Relaxed structures from a DFT study of these cases, among others:
- the reaction Br(surface) + HF(g) → F(surface) + HBr(g) on Si(100)-(2×1), with one Br on each dimer atom, after replacing 0.8 Br per nm² by F
- the reaction Br(surface) + 1/2 F2(g) → F(surface) + 1/2 Br2(g) on Si(100)-(2×1), with one Br on each dimer atom, after replacing 0.8 Br per nm² by F
- the removal of one surface atom as SiF(g) on Si(100)-(2×1), with one Br on each dimer atom, after replacing 0.8 Br per nm² by F
- the removal of one surface atom as SiBr(g) on Si(100)-(2×1), with one Br on each dimer atom
- the reaction Br(surface) + HF(g) → F(surface) + HBr(g) on Si(100)-(2×1), with one Br on each dimer atom, after replacing 1.7 Br per nm² by F
- the reaction Br(surface) + 1/2 F2(g) → F(surface) + 1/2 Br2(g) on Si(100)-(2×1), with one Br on each dimer atom, after replacing 1.7 Br per nm² by F
- the removal of one surface atom as SiF(g) on Si(100)-(2×1), with one Br on each dimer atom, after replacing 1.7 Br per nm² by F
- the removal of one surface atom as SiF2(g) on Si(100)-(2×1), with one Br on each dimer atom, after replacing 1.7 Br per nm² by F

They can include metastable forms and reference structures, such as a clean host or a free molecule. Learned potentials proposed many of the starting structures, and made any amorphous part.

The starting surface (8 Br, 16 H and 56 Si atoms), relaxed in r2SCAN+rVV10 with the first 32 atoms held:
80
Lattice="10.8715 0 0 0 10.8715 0 0 0 31" pbc="T T F"
H 0.806 0.806 2.004
H 6.24 0.804 2
H 1.912 1.912 2.004
H 7.349 1.914 2
H 3.524 3.524 2.004
H 8.958 3.522 2
H 4.63 4.63 2.004
H 10.067 4.632 2
H 0.804 6.24 2
H 6.242 6.242 2.004
H 1.914 7.349 2
H 7.348 7.348 2.004
H 3.522 8.958 2
H 8.959 8.959 2.004
H 4.632 10.067 2
H 10.066 10.066 2.004
Si 0 0 2.927
Si 5.436 0 2.927
Si 2.718 2.718 2.927
Si 8.154 2.718 2.927
Si 0 5.436 2.927
Si 5.436 5.436 2.927
Si 2.718 8.154 2.927
Si 8.154 8.154 2.927
Si 4.077 1.359 4.286
Si 9.513 1.359 4.286
Si 1.359 4.077 4.286
Si 6.795 4.077 4.286
Si 4.077 6.795 4.286
Si 9.513 6.795 4.286
Si 1.359 9.513 4.286
Si 6.795 9.513 4.286
Si 8.132 0.022 5.643
Si 5.457 2.696 5.643
Si 10.85 2.74 5.643
Si 8.175 5.414 5.643
Si 2.696 5.458 5.643
Si 0.022 8.132 5.643
Si 5.414 8.176 5.643
Si 2.74 10.85 5.643
Si 1.359 1.359 6.922
Si 4.077 4.077 6.922
Si 6.795 6.795 6.922
Si 9.512 9.513 6.922
Si 6.795 1.359 7.078
Si 9.512 4.077 7.078
Si 1.359 6.794 7.078
Si 4.077 9.513 7.078
Si 0 0 8.244
Si 2.718 2.718 8.244
Si 5.436 5.436 8.243
Si 8.153 8.154 8.243
Si 5.436 0 8.476
Si 8.154 2.718 8.475
Si 0 5.436 8.476
Si 2.718 8.153 8.476
Si 9.579 1.294 9.725
Si 4.011 1.424 9.725
Si 1.425 4.011 9.726
Si 6.729 4.142 9.725
Si 4.143 6.729 9.726
Si 9.447 6.86 9.724
Si 6.86 9.447 9.726
Si 1.293 9.578 9.725
Si 2.214 0.503 10.934
Si 0.506 2.212 10.935
Si 4.931 3.222 10.934
Si 3.223 4.931 10.934
Si 7.65 5.94 10.933
Si 5.941 7.648 10.936
Si 10.367 8.659 10.934
Si 8.659 10.367 10.934
Br 8.139 0.012 13.03
Br 5.448 2.707 13.032
Br 10.864 2.725 13.034
Br 2.705 5.445 13.032
Br 8.171 5.422 13.029
Br 0.012 8.143 13.032
Br 5.427 8.16 13.035
Br 2.735 10.857 13.03

A gas (1 Br and 1 Si atoms, net moment 1 μB), relaxed in r2SCAN+rVV10:
2
pbc="F F F"
Si 0 0.008 -1.114
Br 0 -0.008 1.114

The surface at one coverage (7 Br, 1 F, 16 H and 56 Si atoms), relaxed in r2SCAN+rVV10 with the first 32 atoms held:
80
Lattice="10.8715 0 0 0 10.8715 0 0 0 31" pbc="T T F"
H 0.806 0.806 2.004
H 6.24 0.804 2
H 1.912 1.912 2.004
H 7.349 1.914 2
H 3.524 3.524 2.004
H 8.958 3.522 2
H 4.63 4.63 2.004
H 10.067 4.632 2
H 0.804 6.24 2
H 6.242 6.242 2.004
H 1.914 7.349 2
H 7.348 7.348 2.004
H 3.522 8.958 2
H 8.959 8.959 2.004
H 4.632 10.067 2
H 10.066 10.066 2.004
Si 0 0 2.927
Si 5.436 0 2.927
Si 2.718 2.718 2.927
Si 8.154 2.718 2.927
Si 0 5.436 2.927
Si 5.436 5.436 2.927
Si 2.718 8.154 2.927
Si 8.154 8.154 2.927
Si 4.077 1.359 4.286
Si 9.513 1.359 4.286
Si 1.359 4.077 4.286
Si 6.795 4.077 4.286
Si 4.077 6.795 4.286
Si 9.513 6.795 4.286
Si 1.359 9.513 4.286
Si 6.795 9.513 4.286
Si 8.135 0.019 5.643
Si 5.457 2.696 5.641
Si 10.852 2.74 5.644
Si 8.176 5.414 5.642
Si 2.693 5.461 5.642
Si 0.022 8.132 5.643
Si 5.414 8.173 5.644
Si 2.74 10.85 5.642
Si 1.362 1.36 6.924
Si 4.074 4.08 6.915
Si 6.794 6.792 6.924
Si 9.515 9.51 6.926
Si 6.796 1.358 7.073
Si 9.518 4.082 7.077
Si 1.357 6.797 7.082
Si 4.071 9.508 7.077
Si 2.72 2.726 8.242
Si 5.428 5.434 8.242
Si 8.156 8.148 8.247
Si 0.006 10.87 8.247
Si 8.158 2.72 8.463
Si 10.87 5.443 8.485
Si 2.711 8.155 8.485
Si 5.433 10.868 8.463
Si 9.58 1.298 9.713
Si 4.016 1.423 9.711
Si 1.427 4.016 9.73
Si 6.731 4.138 9.711
Si 4.138 6.726 9.73
Si 9.446 6.866 9.746
Si 6.855 9.445 9.713
Si 1.288 9.579 9.746
Si 2.223 0.517 10.931
Si 0.504 2.214 10.932
Si 4.942 3.211 10.929
Si 3.237 4.917 10.94
Si 7.637 5.931 10.931
Si 5.939 7.649 10.932
Si 8.632 10.393 10.926
Si 10.345 8.68 10.957
F 5.334 2.82 12.431
Br 2.821 0.082 13.027
Br 8.005 0.149 12.965
Br 10.86 2.723 13.031
Br 8.072 5.332 13.027
Br 5.432 8.166 13.031
Br 2.764 5.389 13.063
Br 10.856 8.169 13.059

A gas (1 F and 1 Si atoms, net moment 1 μB), relaxed in r2SCAN+rVV10:
2
pbc="F F F"
Si 0 0.008 -0.804
F 0 -0.008 0.804

The surface at one coverage (6 Br, 2 F, 16 H and 56 Si atoms), relaxed in r2SCAN+rVV10 with the first 32 atoms held:
80
Lattice="10.8715 0 0 0 10.8715 0 0 0 31" pbc="T T F"
H 0.806 0.806 2.004
H 6.24 0.804 2
H 1.912 1.912 2.004
H 7.349 1.914 2
H 3.524 3.524 2.004
H 8.958 3.522 2
H 4.63 4.63 2.004
H 10.067 4.632 2
H 0.804 6.24 2
H 6.242 6.242 2.004
H 1.914 7.349 2
H 7.348 7.348 2.004
H 3.522 8.958 2
H 8.959 8.959 2.004
H 4.632 10.067 2
H 10.066 10.066 2.004
Si 0 0 2.927
Si 5.436 0 2.927
Si 2.718 2.718 2.927
Si 8.154 2.718 2.927
Si 0 5.436 2.927
Si 5.436 5.436 2.927
Si 2.718 8.154 2.927
Si 8.154 8.154 2.927
Si 4.077 1.359 4.286
Si 9.513 1.359 4.286
Si 1.359 4.077 4.286
Si 6.795 4.077 4.286
Si 4.077 6.795 4.286
Si 9.513 6.795 4.286
Si 1.359 9.513 4.286
Si 6.795 9.513 4.286
Si 8.134 0.019 5.643
Si 5.457 2.698 5.642
Si 10.851 2.74 5.644
Si 8.179 5.411 5.641
Si 2.693 5.461 5.641
Si 0.02 8.132 5.644
Si 5.414 8.173 5.642
Si 2.737 10.852 5.643
Si 1.36 1.362 6.928
Si 4.075 4.083 6.918
Si 6.797 6.789 6.918
Si 9.512 9.51 6.929
Si 6.801 1.363 7.072
Si 9.519 4.08 7.081
Si 1.352 6.792 7.081
Si 4.071 9.509 7.072
Si 2.718 2.731 8.246
Si 5.436 5.436 8.24
Si 8.154 8.14 8.246
Si 0.001 0 8.25
Si 5.435 0 8.453
Si 8.164 2.719 8.473
Si 0 5.436 8.493
Si 2.708 8.152 8.473
Si 9.585 1.297 9.733
Si 4.02 1.425 9.703
Si 1.429 4.012 9.749
Si 6.734 4.14 9.717
Si 4.136 6.731 9.717
Si 9.443 6.86 9.75
Si 6.851 9.447 9.702
Si 1.287 9.574 9.734
Si 2.244 0.493 10.925
Si 4.943 3.211 10.927
Si 3.247 4.928 10.938
Si 7.623 5.945 10.937
Si 5.927 7.661 10.927
Si 8.627 10.38 10.923
Si 0.523 2.197 10.952
Si 10.348 8.675 10.952
F 5.329 2.818 12.43
F 5.54 8.056 12.429
Br 7.94 0.051 12.969
Br 2.929 10.825 12.972
Br 0.012 2.705 13.054
Br 8.017 5.389 13.057
Br 2.852 5.485 13.057
Br 10.856 8.171 13.056

The surface at one coverage (4 Br, 4 F, 16 H and 56 Si atoms), relaxed in r2SCAN+rVV10 with the first 32 atoms held:
80
Lattice="10.8715 0 0 0 10.8715 0 0 0 31" pbc="T T F"
H 0.806 0.806 2.004
H 6.24 0.804 2
H 1.912 1.912 2.004
H 7.349 1.914 2
H 3.524 3.524 2.004
H 8.958 3.522 2
H 4.63 4.63 2.004
H 10.067 4.632 2
H 0.804 6.24 2
H 6.242 6.242 2.004
H 1.914 7.349 2
H 7.348 7.348 2.004
H 3.522 8.958 2
H 8.959 8.959 2.004
H 4.632 10.067 2
H 10.066 10.066 2.004
Si 0 0 2.927
Si 5.436 0 2.927
Si 2.718 2.718 2.927
Si 8.154 2.718 2.927
Si 0 5.436 2.927
Si 5.436 5.436 2.927
Si 2.718 8.154 2.927
Si 8.154 8.154 2.927
Si 4.077 1.359 4.286
Si 9.513 1.359 4.286
Si 1.359 4.077 4.286
Si 6.795 4.077 4.286
Si 4.077 6.795 4.286
Si 9.513 6.795 4.286
Si 1.359 9.513 4.286
Si 6.795 9.513 4.286
Si 8.134 0.02 5.643
Si 5.459 2.695 5.641
Si 10.848 2.741 5.641
Si 8.173 5.416 5.644
Si 2.698 5.456 5.644
Si 0.023 8.131 5.641
Si 5.412 8.177 5.641
Si 2.738 10.852 5.644
Si 1.356 1.363 6.923
Si 4.08 4.074 6.923
Si 6.792 6.798 6.923
Si 9.516 9.51 6.923
Si 6.796 1.358 7.075
Si 9.512 4.078 7.075
Si 1.36 6.794 7.075
Si 4.076 9.514 7.075
Si 0 0.001 8.245
Si 2.718 2.719 8.245
Si 5.436 5.437 8.245
Si 8.154 8.155 8.245
Si 5.436 0.001 8.47
Si 8.154 2.719 8.47
Si 0 5.436 8.47
Si 2.718 8.154 8.47
Si 9.573 1.294 9.724
Si 4.011 1.42 9.723
Si 1.425 4.017 9.724
Si 6.734 4.143 9.723
Si 4.137 6.729 9.724
Si 9.447 6.856 9.723
Si 6.861 9.453 9.723
Si 1.298 9.579 9.723
Si 2.208 0.511 10.94
Si 0.496 2.223 10.926
Si 4.94 3.214 10.926
Si 3.228 4.927 10.941
Si 7.643 5.947 10.94
Si 5.931 7.659 10.926
Si 10.376 8.65 10.926
Si 8.664 10.362 10.941
F 2.591 0.128 12.446
F 2.845 5.309 12.448
F 8.027 5.564 12.446
F 8.281 10.745 12.447
Br 5.525 2.629 12.993
Br 10.786 2.807 12.995
Br 0.089 8.065 12.993
Br 5.35 8.243 12.995

The surface at one coverage (2 Br, 6 F, 16 H and 56 Si atoms), relaxed in r2SCAN+rVV10 with the first 32 atoms held:
80
Lattice="10.8715 0 0 0 10.8715 0 0 0 31" pbc="T T F"
H 0.806 0.806 2.004
H 6.24 0.804 2
H 1.912 1.912 2.004
H 7.349 1.914 2
H 3.524 3.524 2.004
H 8.958 3.522 2
H 4.63 4.63 2.004
H 10.067 4.632 2
H 0.804 6.24 2
H 6.242 6.242 2.004
H 1.914 7.349 2
H 7.348 7.348 2.004
H 3.522 8.958 2
H 8.959 8.959 2.004
H 4.632 10.067 2
H 10.066 10.066 2.004
Si 0 0 2.927
Si 5.436 0 2.927
Si 2.718 2.718 2.927
Si 8.154 2.718 2.927
Si 0 5.436 2.927
Si 5.436 5.436 2.927
Si 2.718 8.154 2.927
Si 8.154 8.154 2.927
Si 4.077 1.359 4.286
Si 9.513 1.359 4.286
Si 1.359 4.077 4.286
Si 6.795 4.077 4.286
Si 4.077 6.795 4.286
Si 9.513 6.795 4.286
Si 1.359 9.513 4.286
Si 6.795 9.513 4.286
Si 8.133 0.021 5.644
Si 5.455 2.699 5.643
Si 10.851 2.739 5.643
Si 8.176 5.413 5.64
Si 2.697 5.457 5.644
Si 0.019 8.135 5.643
Si 5.415 8.174 5.643
Si 2.74 10.849 5.64
Si 1.362 1.357 6.922
Si 4.077 4.078 6.931
Si 6.798 6.792 6.922
Si 9.512 9.513 6.931
Si 6.793 1.361 7.07
Si 9.512 4.078 7.073
Si 1.357 6.797 7.07
Si 4.076 9.514 7.073
Si 0.004 0.004 8.25
Si 2.715 2.715 8.25
Si 5.44 5.44 8.25
Si 8.15 8.151 8.25
Si 5.433 0.006 8.464
Si 8.148 2.721 8.464
Si 10.869 5.442 8.464
Si 2.713 8.157 8.464
Si 9.572 1.305 9.717
Si 4.015 1.421 9.732
Si 1.414 4.018 9.717
Si 6.733 4.139 9.731
Si 4.137 6.741 9.717
Si 9.451 6.857 9.732
Si 6.849 9.454 9.717
Si 1.298 9.575 9.731
Si 2.21 0.509 10.936
Si 0.496 2.223 10.935
Si 4.919 3.235 10.933
Si 3.208 4.946 10.92
Si 7.645 5.945 10.936
Si 5.932 7.658 10.935
Si 10.355 8.671 10.933
Si 8.644 10.382 10.92
F 2.602 0.116 12.439
F 0.102 2.616 12.437
F 5.299 2.856 12.441
F 8.037 5.552 12.439
F 5.538 8.052 12.437
F 10.735 8.291 12.441
Br 8.075 0.082 12.994
Br 2.639 5.518 12.993

The surface at one coverage (2 Br, 6 F, 16 H and 56 Si atoms), relaxed in r2SCAN+rVV10 with the first 32 atoms held:
80
Lattice="10.8715 0 0 0 10.8715 0 0 0 31" pbc="T T F"
H 0.806 0.806 2.004
H 6.24 0.804 2
H 1.912 1.912 2.004
H 7.349 1.914 2
H 3.524 3.524 2.004
H 8.958 3.522 2
H 4.63 4.63 2.004
H 10.067 4.632 2
H 0.804 6.24 2
H 6.242 6.242 2.004
H 1.914 7.349 2
H 7.348 7.348 2.004
H 3.522 8.958 2
H 8.959 8.959 2.004
H 4.632 10.067 2
H 10.066 10.066 2.004
Si 0 0 2.927
Si 5.436 0 2.927
Si 2.718 2.718 2.927
Si 8.154 2.718 2.927
Si 0 5.436 2.927
Si 5.436 5.436 2.927
Si 2.718 8.154 2.927
Si 8.154 8.154 2.927
Si 4.077 1.359 4.286
Si 9.513 1.359 4.286
Si 1.359 4.077 4.286
Si 6.795 4.077 4.286
Si 4.077 6.795 4.286
Si 9.513 6.795 4.286
Si 1.359 9.513 4.286
Si 6.795 9.513 4.286
Si 8.132 0.02 5.644
Si 5.456 2.699 5.644
Si 10.851 2.737 5.644
Si 8.175 5.415 5.644
Si 2.697 5.457 5.643
Si 0.019 8.134 5.644
Si 5.417 8.173 5.644
Si 2.738 10.85 5.643
Si 1.358 1.355 6.929
Si 4.078 4.081 6.929
Si 6.799 6.796 6.931
Si 9.508 9.512 6.931
Si 6.795 1.36 7.074
Si 9.512 4.076 7.074
Si 1.358 6.795 7.073
Si 4.078 9.513 7.073
Si 2.718 2.718 8.248
Si 5.44 5.439 8.257
Si 8.154 8.153 8.266
Si 10.868 10.868 8.257
Si 5.435 0.001 8.468
Si 8.154 2.718 8.471
Si 0.001 5.434 8.468
Si 2.718 8.153 8.466
Si 9.572 1.3 9.736
Si 4.015 1.422 9.726
Si 1.421 4.013 9.725
Si 6.735 4.136 9.736
Si 4.137 6.738 9.728
Si 9.459 6.85 9.738
Si 6.849 9.457 9.738
Si 1.299 9.569 9.728
Si 2.221 0.496 10.932
Si 0.513 2.209 10.94
Si 4.924 3.226 10.94
Si 3.215 4.939 10.931
Si 7.649 5.941 10.942
Si 5.934 7.652 10.944
Si 10.373 8.655 10.945
Si 8.659 10.366 10.941
F 0.124 2.594 12.445
F 5.311 2.841 12.445
F 8.037 5.55 12.447
F 8.269 10.756 12.446
F 5.549 8.04 12.451
F 10.758 8.267 12.452
Br 2.653 5.502 13.01
Br 2.783 10.805 13.01

The surface at one coverage (8 F, 16 H and 56 Si atoms), relaxed in r2SCAN+rVV10 with the first 32 atoms held:
80
Lattice="10.8715 0 0 0 10.8715 0 0 0 31" pbc="T T F"
H 0.806 0.806 2.004
H 6.24 0.804 2
H 1.912 1.912 2.004
H 7.349 1.914 2
H 3.524 3.524 2.004
H 8.958 3.522 2
H 4.63 4.63 2.004
H 10.067 4.632 2
H 0.804 6.24 2
H 6.242 6.242 2.004
H 1.914 7.349 2
H 7.348 7.348 2.004
H 3.522 8.958 2
H 8.959 8.959 2.004
H 4.632 10.067 2
H 10.066 10.066 2.004
Si 0 0 2.927
Si 5.436 0 2.927
Si 2.718 2.718 2.927
Si 8.154 2.718 2.927
Si 0 5.436 2.927
Si 5.436 5.436 2.927
Si 2.718 8.154 2.927
Si 8.154 8.154 2.927
Si 4.077 1.359 4.286
Si 9.513 1.359 4.286
Si 1.359 4.077 4.286
Si 6.795 4.077 4.286
Si 4.077 6.795 4.286
Si 9.513 6.795 4.286
Si 1.359 9.513 4.286
Si 6.795 9.513 4.286
Si 8.134 0.02 5.643
Si 5.456 2.698 5.643
Si 10.852 2.738 5.643
Si 8.174 5.416 5.643
Si 2.698 5.456 5.643
Si 0.02 8.134 5.643
Si 5.416 8.174 5.643
Si 2.738 10.852 5.643
Si 1.359 1.36 6.93
Si 4.077 4.077 6.93
Si 6.795 6.795 6.93
Si 9.513 9.513 6.93
Si 6.795 1.359 7.068
Si 9.513 4.077 7.068
Si 1.359 6.795 7.068
Si 4.077 9.513 7.068
Si 0 0.001 8.256
Si 2.718 2.719 8.256
Si 5.436 5.437 8.256
Si 8.154 8.155 8.256
Si 5.436 0.001 8.459
Si 8.154 2.719 8.459
Si 0 5.436 8.459
Si 2.718 8.154 8.459
Si 9.568 1.304 9.725
Si 4.021 1.415 9.725
Si 1.415 4.022 9.725
Si 6.739 4.133 9.725
Si 4.133 6.74 9.725
Si 9.457 6.851 9.725
Si 6.85 9.458 9.725
Si 1.304 9.569 9.725
Si 2.215 0.504 10.929
Si 0.503 2.216 10.929
Si 4.933 3.221 10.929
Si 3.221 4.934 10.929
Si 7.651 5.939 10.929
Si 5.938 7.652 10.929
Si 10.369 8.657 10.929
Si 8.656 10.37 10.929
F 2.605 0.114 12.432
F 0.113 2.605 12.432
F 5.323 2.832 12.432
F 2.831 5.323 12.432
F 8.041 5.55 12.432
F 5.549 8.041 12.432
F 10.758 8.268 12.432
F 8.267 10.759 12.432
